Relaxed structures from a DFT study of an O vacancy near the interface of amorphous La2O3 on amorphous HfO2

They can include metastable forms and reference structures, such as a clean host or a free molecule. Learned potentials proposed many of the starting structures, and made any amorphous part.

A periodic cell (Hf80La72O267, charge +2), relaxed in HSE06:
419
Lattice="11 11 0 -11 11 0 0 0 24.8596" pbc="T T T"
La -9.016 9.16 0.118
La 1.99 9.16 0.128
La 1.183 4.647 0.288
O 4.418 6.144 0.295
Hf -1.335 7.105 0.344
La 1.182 15.685 0.287
O 4.439 17.146 0.307
O -2.708 13.167 0.374
O 8.259 13.177 0.386
Hf -1.34 18.146 0.363
O 0.586 7.38 0.844
La -3.398 10.507 0.917
La 7.541 10.532 0.908
O -10.271 10.829 0.888
O 0.574 18.394 0.886
O 0.836 10.882 0.956
La 4.476 13.006 0.97
La -6.607 12.908 1.079
La -3.374 15.351 1.441
O 0.3 2.994 1.505
La -3.376 4.345 1.487
O -2.102 8.488 1.508
O 0.29 14.057 1.515
O -2.17 19.544 1.458
O -5.06 8.57 1.577
O 5.91 8.555 1.576
O -1.471 5.612 1.726
O -1.513 16.673 1.754
O -8.093 8.526 2.074
O 2.864 8.547 2.123
O -4.979 11.569 2.271
O 5.878 11.576 2.294
O 3.711 3.73 2.362
O 3.756 14.674 2.411
La 4.033 5.89 2.759
La 4.032 16.908 2.832
La 0.766 0.78 2.978
O -4.637 16.691 3.023
O -4.635 5.691 3.063
La 0.746 11.736 3.083
La -6.416 9.738 3.227
O -7.736 11.774 3.178
La 0.717 7.941 3.271
La 4.569 9.704 3.306
La 0.807 18.947 3.334
La -3.295 7.649 3.446
O -1.502 11.2 3.415
La -3.302 18.667 3.416
O 9.487 11.217 3.482
O -2.831 14.496 3.54
O -2.833 3.483 3.587
La -0.369 4.234 3.704
La -0.38 15.264 3.685
O 1.571 5.872 3.766
O 1.598 16.857 3.757
O 3.143 11.487 3.987
La -3.431 12.277 3.974
La 7.541 12.269 4.01
O -1.266 7.785 4.543
O -4.395 9.309 4.53
O 6.495 9.256 4.548
O 0.88 9.911 4.51
O -9.926 9.996 4.459
La -7.513 13.706 4.535
O -1.272 18.866 4.481
O 1.012 2.556 4.56
O 0.972 13.591 4.551
La 3.475 13.746 4.591
O 4.278 4.917 4.983
O -7.159 8.271 5.065
O 4.277 15.955 5.058
O -5.221 13.266 5.245
La -4.406 15.518 5.236
La -4.436 4.516 5.336
O 3.691 8.355 5.341
O 5.759 13.24 5.285
La -1.21 10.057 5.673
La 9.858 10.092 5.668
O -3.661 17.62 5.808
O -0.818 4.411 5.898
O -3.665 6.621 5.907
O -0.95 15.382 5.899
La 2.618 10.548 6.138
La 2.513 6.238 6.184
La -8.342 10.446 6.177
O 8.284 11.808 6.189
O -2.633 11.861 6.151
La 2.606 17.406 6.333
O 0.692 18.643 6.531
La 5.65 8.113 6.634
La -5.328 8.238 6.576
La -1.385 17.58 6.599
La -1.37 6.555 6.685
O 0.773 7.636 6.753
O -8.124 12.935 6.77
O 2.851 13.011 6.792
La 0.519 13.674 6.918
La 0.538 2.608 6.953
O -5.933 10.473 7.124
O -10.426 10.901 7.141
O 0.509 10.927 7.138
O 4.821 10.255 7.41
La 6.415 12.208 7.409
La -4.488 12.259 7.38
O -1.853 19.832 7.623
O 1.768 4.484 7.685
O 1.651 15.604 7.7
O 4.253 6.21 7.755
O -1.827 8.818 7.757
O -7.979 8.79 7.857
O 6.416 14.542 7.861
O -4.604 14.607 7.928
O 4.323 16.93 7.909
La -7.076 14.481 8.282
La 3.902 14.585 8.303
La 0.684 19.892 8.511
La 0.529 9.023 8.554
O -1.355 5.787 8.933
O -1.653 17.294 8.988
O -5.1 8.242 9.139
O 5.963 8.076 9.158
O 0.536 13.354 9.304
O 0.318 2.416 9.375
La -6.713 10.049 9.369
La -3.356 4.797 9.533
O -3.597 11.368 9.519
O -6.555 12.432 9.523
O 7.187 11.207 9.567
O 4.513 12.506 9.563
La -3.289 15.76 9.593
La 8.281 8.456 9.651
La -3.02 9.126 9.741
La 4.829 10.088 9.712
O 2.379 10.216 9.79
La 0.693 5.047 9.858
O 1.841 7.173 9.91
La 4.087 6.594 10.005
O -8.967 10.379 10.035
La 0.603 15.929 9.967
La 3.967 17.693 10.011
O 1.683 18.111 10.015
La 9.502 11.86 10.168
La -1.271 12.104 10.225
O 2.931 4.106 10.348
O -0.705 9.763 10.373
O 2.81 15.061 10.379
O -0.789 20.553 10.378
O -2.472 3.043 10.538
La 2.228 12.365 10.544
O -1.71 14.503 10.557
La -9.029 12.479 10.73
O -5.085 15.088 11.112
O 5.8 15.229 11.086
La -4.934 12.777 11.315
La 6.237 12.932 11.301
O 4.005 8.539 11.566
O -7.115 8.614 11.565
La 1.455 8.816 11.697
O -3.229 17.021 11.69
O -3.085 5.861 11.788
La 1.289 19.848 11.773
O -2.668 12.229 12.119
O 0.011 1.343 12.184
O 8.345 12.069 12.2
O 0.107 12.372 12.192
O 0.92 4.66 12.347
O -0.164 7.166 12.297
O -3.315 9.548 12.272
O 3.788 12.639 12.334
O -7.213 12.655 12.345
O 4.443 5.875 12.353
O 7.553 9.449 12.376
O 0.917 15.678 12.42
O 4.364 16.931 12.36
O -0.231 18.112 12.38
La -1.469 3.194 12.82
La 3.139 3.931 12.764
Hf -4.666 5.188 12.816
La 3.116 14.908 12.756
Hf -4.627 16.148 12.836
La -1.356 14.249 12.919
La -2.308 7.661 13.078
La -2.345 18.649 13.144
O -9.025 10.717 13.225
O 2.022 10.67 13.19
Hf -6.788 7.729 13.335
O 7.149 14.314 13.304
Hf 4.267 7.681 13.365
O -3.795 14.325 13.354
O 2.254 7.444 13.509
O -4.772 7.216 13.639
Hf -2.962 10.993 13.603
O -4.995 11.777 13.569
O 5.978 11.784 13.586
O 2.207 18.513 13.585
O 6.237 7.159 13.719
Hf 7.935 10.872 13.653
Hf 0.727 6.165 13.754
Hf 0.737 17.183 13.832
Hf -7.198 11.383 13.987
Hf 3.847 11.387 13.976
Hf 0.34 0.587 14.11
O -1.162 9.886 14.108
O 9.816 9.893 14.124
Hf 0.402 11.553 14.084
O 4.391 9.445 14.409
O -6.61 9.471 14.423
O -1.434 12.493 14.515
O -5.8 15.359 14.471
O 5.208 15.38 14.467
O -1.408 1.596 14.574
O 1.361 2.255 14.565
O 1.306 13.259 14.61
O -0.433 4.56 14.662
O -0.416 15.573 14.729
O 2.371 5.018 14.841
O -3.114 5.855 14.831
O -3.086 16.831 14.843
Hf 6.264 13.459 14.949
O 2.372 16.015 14.867
O -0.689 7.24 14.98
Hf -4.725 13.454 14.95
O -6.804 12.976 15.073
O 4.174 12.994 15.064
O -0.685 18.253 15.052
O -3.35 8.951 15.437
O 7.639 8.967 15.444
O -6.549 7.067 15.457
O 4.448 7.058 15.487
O -3.522 11.747 15.641
Hf -4.456 7.128 15.727
O 7.474 11.758 15.661
Hf 6.559 7.107 15.785
Hf 1.104 3.685 15.899
O -8.28 10.88 15.922
O 2.711 10.872 15.901
O -2.976 3.307 16.047
Hf 1.115 14.687 15.959
Hf 4.105 4.878 16.116
Hf -1.599 5.461 16.12
Hf -1.281 8.938 16.052
O -2.954 14.278 16.059
Hf 4.108 15.889 16.108
Hf -1.286 19.958 16.075
O -0.022 10.998 16.163
O 10.971 10.988 16.171
Hf -1.591 16.477 16.165
Hf -7.057 9.115 16.418
Hf 3.941 9.109 16.41
O -5.879 11.017 16.524
O 5.113 11.019 16.492
Hf -1.731 12.431 16.64
Hf 9.264 12.453 16.665
O 2.876 3.418 16.834
O 0.402 5.647 16.86
O -5.562 14.027 16.869
O 5.433 14.026 16.859
O 2.894 14.425 16.86
O 0.405 16.651 16.895
O -2.268 7.202 17.046
Hf -4.169 10.244 17.038
Hf 6.82 10.257 17.048
O -0.307 2.894 17.14
O -2.326 18.206 17.062
O -5.079 5.577 17.187
O -5.249 8.445 17.205
O 2.226 8.371 17.177
O 5.748 8.452 17.217
Hf -7.237 12.523 17.168
Hf 3.758 12.523 17.166
O -0.321 13.877 17.16
O -5.078 16.567 17.202
O 2.22 19.376 17.183
O -2.17 10.438 17.423
O 8.817 10.436 17.434
Hf 1.44 10.34 17.548
O 3.341 6.021 17.635
Hf -9.561 10.343 17.56
O 3.342 17.038 17.629
O -0.157 8.946 17.732
Hf 7.096 14.672 17.846
O -0.159 19.94 17.751
Hf -3.887 14.639 17.859
O -2.252 4.887 18.011
O 1.842 12.368 18.047
O -2.258 15.888 18.037
O -9.15 12.365 18.051
O -3.084 12.803 18.202
O 7.886 12.824 18.198
Hf 1.426 6.573 18.288
O -7.525 10.294 18.275
O 3.481 10.308 18.264
Hf 1.431 17.6 18.304
O 1.42 4.506 19.006
Hf 4.827 6.241 18.973
Hf -6.161 6.252 18.956
O -4.75 10.293 18.991
O 6.245 10.3 18.996
O 1.417 15.502 19.014
O -0.894 1.047 19.093
Hf 0.574 2.625 19.148
O -6.383 12.673 19.144
O 4.614 12.68 19.138
Hf -2.11 6.514 19.172
O -2.521 8.494 19.232
O -0.879 12.03 19.167
Hf 0.563 13.618 19.167
Hf -2.12 17.513 19.204
O 8.474 8.496 19.254
Hf -1.142 9.991 19.335
Hf 9.846 10.007 19.334
O -4.148 6.516 19.618
O -0.143 6.939 19.64
O -10.083 10.303 19.58
O 0.936 10.276 19.573
O -4.158 17.509 19.643
O -0.149 17.936 19.657
O 4.455 4.544 19.839
O 4.454 15.561 19.831
Hf -6.528 10.775 19.94
Hf 4.466 10.784 19.94
O -3.969 14.397 19.862
O 7.026 14.428 19.852
O 2.722 6.626 20.084
O -6.209 7.924 20.093
O 4.782 7.925 20.1
O 2.71 17.641 20.084
Hf -4.306 8.616 20.164
Hf 6.679 8.613 20.168
O -1.061 3.283 20.308
Hf 8.436 12.856 20.33
O -1.067 14.289 20.321
Hf -2.557 12.835 20.358
O 1.711 2.605 20.838
Hf 2.434 4.662 20.82
O -2.521 10.727 20.803
O 8.498 10.759 20.8
O 1.71 13.606 20.848
Hf -5.736 13.826 20.788
Hf 5.263 13.842 20.776
Hf 2.429 15.675 20.814
O -7.848 9.635 21.156
O 3.166 9.642 21.174
O -1.93 5.849 21.286
O -0.651 9.102 21.259
O -1.936 16.854 21.302
O -0.659 20.103 21.258
O -5.269 9.937 21.412
O 5.742 9.956 21.409
O 0.649 5.195 21.511
Hf -9.775 9.931 21.484
Hf 1.234 9.931 21.484
O 0.649 16.194 21.535
O -4.292 12.667 21.649
O 6.716 12.692 21.627
O -6.877 12.039 21.657
O 4.123 12.052 21.652
Hf 3.605 7.629 21.849
Hf -7.384 7.651 21.842
O -3.42 7.938 21.816
O 7.565 7.945 21.826
Hf -0.179 7.006 21.934
Hf -0.181 18.009 21.949
O -7.269 14.484 22.021
O 3.732 14.501 22.014
Hf -0.885 4.022 22.265
Hf -0.896 15.018 22.278
O -4.881 15.222 22.317
O 6.128 15.235 22.313
O -1.906 2.183 22.418
O 1.542 8.107 22.431
O -1.909 13.172 22.423
O 1.542 19.111 22.438
Hf -3.628 5.94 22.508
Hf 8.585 9.561 22.542
Hf -3.644 16.932 22.511
O 2.997 5.822 22.584
Hf -2.411 9.557 22.555
O 3.003 16.845 22.579
O -5.607 6.679 22.704
O 5.381 6.67 22.702
O -9.91 11.423 22.701
O 1.108 11.421 22.71
Hf -8.518 12.996 22.808
Hf 2.477 13.012 22.802
Hf -5.993 10.703 23.125
Hf 4.991 10.696 23.118
O 0.635 3.1 23.374
O -2.596 4.384 23.421
O -1.288 8.056 23.378
O 0.631 14.103 23.387
O -2.608 15.377 23.428
O -1.278 19.088 23.387
Hf -3.735 13.55 23.497
Hf 7.281 13.57 23.473
Hf 4.507 4.746 23.61
Hf 4.51 15.79 23.586
O -0.386 5.722 23.666
O -6.879 8.813 23.66
O 4.101 8.811 23.664
O -0.403 16.739 23.682
O -4.285 9.425 23.844
O 6.674 9.433 23.85
O -1.876 10.694 24.016
O 9.039 10.728 24
O -7.619 11.57 24.13
O 3.394 11.604 24.135
O -4.928 11.965 24.214
O 6.07 11.983 24.184
O 3.073 3.368 24.368
O 3.076 14.409 24.36
O -3.563 6.615 24.464
O -3.573 17.614 24.456
La -0.531 1.406 24.579
La -0.502 12.417 24.623
Hf -5.305 7.733 24.657
Hf 5.688 7.731 24.652
O -5.143 14.611 24.787
O 5.862 14.631 24.776

A periodic cell (Hf80La72O267, charge +1, net moment 1 μB), relaxed in HSE06:
419
Lattice="11 11 0 -11 11 0 0 0 24.8596" pbc="T T T"
La -9.032 9.213 0.077
La 1.964 9.201 0.102
La 1.195 4.694 0.268
O 4.411 6.165 0.317
Hf -1.322 7.144 0.322
O 4.445 17.17 0.289
Hf -1.411 18.132 0.319
O -2.738 13.186 0.369
O 8.269 13.205 0.353
La 1.093 15.756 0.459
O 0.594 7.377 0.848
O 0.489 18.522 0.809
La 7.588 10.514 0.949
La -3.434 10.578 0.865
O -10.283 10.872 0.869
O 0.769 10.884 0.92
La 4.511 12.976 1.024
La -6.625 12.947 1.078
La -3.377 4.373 1.396
O -2.114 8.569 1.419
O 0.283 3.052 1.478
O -5.075 8.61 1.535
La -3.43 15.357 1.47
O -2.211 19.475 1.51
O 5.898 8.574 1.595
O 0.287 13.944 1.561
O -1.445 16.552 1.605
O -1.52 5.695 1.739
O -8.134 8.518 2.046
O 2.831 8.668 2.084
O -5.012 11.599 2.25
O 5.987 11.582 2.333
O -7.209 14.744 2.399
O 4.075 14.62 2.518
La 3.981 16.914 2.728
La 4.051 5.949 2.894
O 1.497 16.631 2.917
O -4.623 5.764 2.96
La -10.258 11.738 2.975
La 0.805 11.749 3.041
O -7.774 11.751 3.127
O -4.613 16.713 3.085
La -6.437 9.756 3.164
La 0.754 18.857 3.196
La -3.254 7.722 3.329
La 0.768 7.929 3.291
La 4.578 9.7 3.313
O 9.412 11.171 3.399
O -2.901 3.49 3.497
La 7.669 7.686 3.502
O -1.444 11.261 3.478
O -2.864 14.459 3.539
La -0.428 15.143 3.629
La -0.366 4.247 3.661
O 1.56 5.832 3.759
O 3.216 11.595 3.804
La -3.456 12.208 4.002
La 7.562 12.284 4.059
O 1.04 20.911 4.401
O 0.984 2.537 4.504
O -1.267 7.822 4.452
O -4.295 9.446 4.464
O 0.955 9.915 4.509
La -7.513 13.679 4.521
O -1.234 18.746 4.461
O 6.562 9.324 4.646
O 1.05 13.583 4.573
La 3.508 13.762 4.651
O 3.942 7.906 4.896
La -4.465 4.643 5.028
O -7.042 8.358 5.048
O 4.171 16.104 4.982
O 4.271 4.832 5.055
O -5.221 13.22 5.264
La -4.415 15.461 5.295
O 5.857 13.404 5.52
La 9.892 10.009 5.648
O -3.675 6.651 5.745
La -1.199 10.061 5.671
O -0.918 4.358 5.837
O -0.888 15.341 5.857
O -3.678 17.591 5.902
La 2.509 10.591 6.125
La 2.525 6.269 6.24
La -8.31 10.376 6.153
O -2.622 11.868 6.187
O 8.542 11.886 6.201
La -5.151 8.39 6.463
La -1.405 6.535 6.611
O 0.683 7.595 6.594
La 5.593 8.001 6.607
La -1.329 17.491 6.642
La 2.818 17.454 6.58
O 0.781 18.484 6.551
O -8.161 12.885 6.715
O 2.846 12.907 6.816
La 0.519 2.564 6.872
La 0.521 13.691 6.95
O -5.918 10.502 7.119
O -10.384 10.77 7.094
O 0.487 10.925 7.15
La -4.447 12.275 7.436
La 6.714 12.191 7.483
O 1.693 4.46 7.611
O -1.969 8.78 7.62
O 3.227 8.983 7.689
O 1.787 15.54 7.708
O -1.739 19.755 7.653
O 4.254 5.932 7.832
O -7.891 8.673 7.81
O -4.59 14.604 7.876
O 4.498 16.646 8.052
La -7.12 14.494 8.215
La 3.952 14.382 8.398
La 0.66 8.881 8.51
La 0.683 19.85 8.512
O 6.537 14.082 8.678
O -1.387 5.937 8.89
O -1.338 16.834 8.93
O 5.926 8.087 9.092
O -5.086 8.155 9.1
O 0.522 2.322 9.283
La -6.611 9.996 9.353
O 0.403 13.418 9.369
La 4.31 9.889 9.481
O -3.614 11.212 9.529
O 7.521 11.175 9.483
O -6.522 12.411 9.544
La 8.092 8.952 9.637
O 4.414 12.208 9.597
La -3.328 15.814 9.558
La -3.239 4.803 9.692
La -2.951 8.941 9.69
La 0.542 4.882 9.891
O 1.718 7.127 9.944
La 0.689 15.973 9.911
La 3.945 6.528 10.006
O -8.862 10.32 9.989
O 2.06 10.285 10.028
O 1.828 18.069 9.987
La 4.129 17.641 10.056
La -1.341 11.979 10.188
La 9.744 12.003 10.231
O 2.887 4.105 10.33
O -0.759 9.593 10.337
O -0.714 20.643 10.34
O 2.88 14.879 10.419
O -2.283 14.143 10.547
O -1.676 3.487 10.613
La -8.828 12.435 10.672
La 2.067 12.413 10.751
O -5.158 15.157 11.117
La 6.095 12.846 11.207
O 5.836 15.136 11.235
La -4.805 12.843 11.298
O 3.903 8.542 11.545
O -7.043 8.596 11.584
La 1.366 19.841 11.742
O -3.175 5.957 11.777
La 1.298 8.82 11.76
O -3.105 16.885 11.779
O 8.317 12.233 12.09
O 0.095 1.331 12.203
O -2.646 12.114 12.178
O 0.05 12.368 12.209
O -3.367 9.494 12.341
O 7.687 9.547 12.284
O -0.194 18.144 12.339
O 0.938 4.665 12.411
O 4.393 5.894 12.369
O -0.219 7.106 12.37
O -7.159 12.675 12.36
O 3.827 12.658 12.357
O 0.939 15.675 12.395
O 4.402 16.92 12.389
La 3.137 3.927 12.768
La 3.157 14.914 12.798
Hf -4.644 16.158 12.829
La -1.365 3.248 12.911
Hf -4.641 5.165 12.904
La -1.451 14.214 12.861
La -2.33 7.659 13.128
La -2.325 18.674 13.087
O -8.968 10.707 13.216
O 2.009 10.734 13.193
Hf 4.227 7.701 13.337
O -3.832 14.3 13.328
Hf -6.77 7.724 13.364
O 7.219 14.337 13.39
O 2.219 7.486 13.572
Hf -3.001 10.922 13.65
Hf 8.018 11.002 13.578
O -4.995 11.774 13.592
O 6.015 11.781 13.569
O 2.223 18.499 13.572
O -4.775 7.208 13.715
O 6.23 7.202 13.655
Hf 0.737 6.165 13.818
Hf 0.731 17.174 13.79
Hf -7.141 11.385 13.983
Hf 3.852 11.385 13.981
Hf 0.397 0.556 14.117
O -1.146 9.888 14.127
O 9.846 9.883 14.116
Hf 0.386 11.588 14.124
O 4.388 9.45 14.407
O -6.591 9.463 14.443
O -1.442 1.49 14.519
O -5.79 15.371 14.478
O 5.196 15.37 14.501
O 1.296 2.273 14.613
O -1.419 12.547 14.557
O 1.344 13.275 14.602
O -0.418 4.579 14.728
O -0.429 15.564 14.694
O -3.119 16.839 14.836
O 2.376 5.016 14.871
O -3.114 5.844 14.856
O 2.371 16.036 14.877
O -0.692 7.25 15.04
Hf -4.733 13.454 14.956
Hf 6.279 13.453 14.952
O -0.707 18.241 15.009
O -6.823 12.991 15.073
O 4.188 12.987 15.068
O -3.351 8.981 15.446
O 7.636 8.957 15.439
O -6.553 7.074 15.502
O 4.45 7.059 15.463
Hf 6.548 7.124 15.741
O -3.522 11.769 15.667
O 7.471 11.761 15.652
Hf -4.45 7.137 15.777
O -8.291 10.879 15.912
O 2.705 10.874 15.902
Hf 1.107 14.706 15.941
Hf 1.112 3.699 15.963
O -2.944 3.295 16.068
Hf 4.112 4.887 16.118
Hf -1.282 8.955 16.072
O -2.963 14.309 16.055
Hf 4.1 15.902 16.132
Hf -1.608 16.466 16.135
Hf -1.298 19.941 16.053
Hf -1.603 5.477 16.158
O -0.025 11.013 16.183
O 10.97 11.015 16.18
Hf -7.058 9.12 16.429
Hf 3.935 9.112 16.406
O -5.885 11.033 16.509
O 5.107 11.013 16.487
Hf 9.261 12.442 16.644
Hf -1.732 12.46 16.667
O 2.892 3.428 16.863
O 0.398 5.659 16.894
O -5.566 14.03 16.866
O 5.443 14.019 16.873
O 2.889 14.431 16.854
O 0.393 16.662 16.88
Hf 6.819 10.251 17.029
O -2.309 18.204 17.047
O -2.315 7.216 17.061
Hf -4.174 10.272 17.052
O -0.324 2.889 17.16
O -5.085 5.579 17.217
O 2.22 8.38 17.189
O 5.739 8.45 17.209
O -5.244 8.469 17.227
Hf -7.246 12.528 17.172
Hf 3.761 12.53 17.165
O -0.317 13.905 17.157
O -5.083 16.578 17.197
O 2.219 19.382 17.191
O 8.816 10.444 17.424
O -2.175 10.451 17.433
O 3.337 6.04 17.631
Hf -9.569 10.348 17.55
Hf 1.442 10.356 17.558
O -0.157 8.955 17.749
O 3.333 17.041 17.65
O -0.169 19.947 17.728
Hf -3.901 14.669 17.854
Hf 7.105 14.656 17.858
O -2.264 4.904 18.038
O 1.845 12.382 18.046
O -2.258 15.894 18.026
O -9.163 12.374 18.05
O -3.11 12.827 18.204
O 7.907 12.818 18.205
Hf 1.428 6.6 18.302
O -7.526 10.32 18.268
O 3.477 10.319 18.264
Hf 1.416 17.602 18.3
O 1.415 4.51 19.01
Hf -6.177 6.249 18.981
Hf 4.828 6.258 18.963
O -4.757 10.322 18.998
O 6.233 10.311 18.98
O 1.413 15.518 19.013
O -0.895 12.063 19.119
O -6.393 12.694 19.142
O 4.605 12.69 19.142
O -0.888 1.041 19.153
Hf 0.56 2.628 19.163
Hf -2.126 6.535 19.191
O -2.535 8.517 19.24
O 8.464 8.502 19.233
Hf 0.567 13.638 19.167
Hf -2.123 17.521 19.186
Hf -1.153 10.024 19.33
Hf 9.842 10.001 19.329
O -0.155 6.954 19.648
O -10.083 10.284 19.564
O 0.922 10.325 19.576
O -4.164 17.523 19.624
O -0.157 17.958 19.645
O -4.162 6.52 19.657
O 4.444 4.567 19.837
Hf -6.54 10.799 19.94
Hf 4.461 10.798 19.943
O -3.978 14.433 19.86
O 7.01 14.414 19.858
O 4.431 15.559 19.855
O 2.706 6.644 20.086
O -6.228 7.947 20.08
O 4.776 7.934 20.099
O 2.704 17.651 20.086
Hf -4.326 8.632 20.162
Hf 6.673 8.631 20.151
O -1.076 3.3 20.306
Hf 8.429 12.849 20.337
O -1.062 14.304 20.322
Hf -2.563 12.873 20.351
O 1.709 2.616 20.841
Hf 2.426 4.679 20.82
O 8.461 10.748 20.788
O -2.513 10.769 20.796
Hf 5.24 13.842 20.793
Hf -5.744 13.853 20.785
Hf 2.415 15.686 20.83
O 1.698 13.625 20.858
O -0.655 9.124 21.242
O -7.857 9.661 21.157
O 3.154 9.651 21.159
O -1.939 5.867 21.284
O -1.948 16.876 21.288
O -0.674 20.126 21.26
O -5.278 9.959 21.404
O 5.732 9.966 21.408
O 0.639 5.211 21.51
Hf -9.788 9.949 21.475
Hf 1.229 9.956 21.482
O 0.632 16.218 21.514
O -4.298 12.696 21.637
O 6.7 12.684 21.634
O -6.885 12.065 21.652
O 4.115 12.062 21.658
Hf 3.6 7.649 21.849
Hf -7.4 7.664 21.834
O -3.425 7.96 21.81
O 7.537 7.957 21.811
Hf -0.182 7.028 21.923
Hf -0.199 18.027 21.945
O -7.275 14.508 22.025
O 3.706 14.5 22.047
Hf -0.901 4.041 22.256
Hf -0.884 15.039 22.292
O -4.889 15.249 22.31
O 6.096 15.244 22.3
O -1.914 2.189 22.409
O 1.535 8.125 22.419
O -1.922 13.206 22.417
O 1.527 19.136 22.435
Hf -3.658 5.948 22.477
Hf -2.411 9.581 22.532
Hf 8.54 9.58 22.546
Hf -3.654 16.954 22.501
O 2.982 5.844 22.59
O 2.997 16.86 22.569
O -5.621 6.706 22.679
O 5.366 6.688 22.712
O -9.918 11.444 22.69
O 1.105 11.433 22.721
Hf -8.528 13.018 22.806
Hf 2.45 13.046 22.855
Hf -6.01 10.727 23.114
Hf 4.99 10.719 23.122
O 0.63 3.128 23.358
O -2.621 4.395 23.399
O -1.267 8.103 23.364
O 0.627 14.119 23.4
O -2.612 15.408 23.42
O -1.348 19.074 23.356
Hf -3.741 13.585 23.484
Hf 7.262 13.571 23.462
Hf 4.502 4.781 23.619
O -6.89 8.834 23.647
Hf 4.473 15.784 23.606
O -0.409 5.747 23.66
O 4.096 8.835 23.659
O -0.397 16.765 23.666
O -4.301 9.458 23.818
O 6.68 9.44 23.856
O -1.913 10.744 23.975
O 9.06 10.718 24.01
O -7.638 11.585 24.12
O 3.389 11.625 24.144
O -4.949 11.998 24.194
O 6.077 11.981 24.204
O 3.063 3.395 24.37
O -3.568 6.635 24.426
O 3.059 14.451 24.437
O -3.599 17.628 24.459
La -0.544 1.445 24.567
Hf -5.302 7.76 24.617
La -0.521 12.44 24.617
Hf 5.664 7.749 24.668
O 5.854 14.627 24.75
O -5.151 14.639 24.776
